First-principles data

- Ni2Co3 [R-3m]: GGA-PBEsol transverse sound velocity v_t of the polycrystalline aggregate 3.616 km/s, θ_D from the mean sound velocity 549.6 K
- Cd₂AgAu₅ [I4/mmm]: r²SCAN atomic volume 18.0 Å³/atom
- Mg2YAg [F-43m]: GGA-PBEsol bulk modulus 56 GPa
- TiSn₃S₆Se₂ [C2/m], lattice fixed to that of HfSn₃S₆Se₂: r²SCAN calculated bandgap 0.50 eV